Calculated properties

Calculations on (0001)-oriented wurtzite Al0.67Sc0.33N between shorted (111)-oriented platinum electrodes (8 cation planes thick, ordered alloy with zigzag chains of the rarer cation, fcc Pt strained to fit the film, abrupt single-domain model, with Al in place of all the outermost cations at its top interface, polarized away from the top interface, planes counted from the interface that the polarization points away from) with r2SCAN+rVV10 (remark: not checked against measurements) yield a LDOS at EF (cation plane 1) of 0.0067 per eV per cation, a LDOS at EF (cation plane 2) of 0.0034 per eV per cation, a LDOS at EF (cation plane 3) of 0.00050 per eV per cation, a LDOS at EF (cation plane 4) of 0.00012 per eV per cation, a LDOS at EF (cation plane 5) of 0.00034 per eV per cation and a LDOS at EF (cation plane 6) of 0.00082 per eV per cation.
With r2SCAN+rVV10, we obtain for a Pca21 ZrO2(001) capacitor with LaO-terminated LaNiO3(001) electrodes under short-circuit boundary conditions (8 cation planes thick, cubic perovskite LaNiO3 strained to fit the film, abrupt single-domain model, polarization counted from cubic fluorite, planes counted from the interface that the polarization points away from) (remark: not checked against measurements; the electrode is strained by up to 5.7%; an electrode reconstructed) a LDOS at EF (cation plane 1) of 0.0044 per eV per cation, a LDOS at EF (cation plane 2) of 0.00031 per eV per cation, a LDOS at EF (cation plane 3) of 1.5e-05 per eV per cation, a LDOS at EF (cation plane 4) of 1.2e-06 per eV per cation, a LDOS at EF (cation plane 5) of 4.3e-07 per eV per cation and a LDOS at EF (cation plane 6) of 3.7e-06 per eV per cation.